Calculations on AgSbO2 (space group C2/c) (on the lattice of NaSbO2) with r2SCAN (remark: without LO-TO splitting) yield a highest zone-center phonon of 598 cm-1.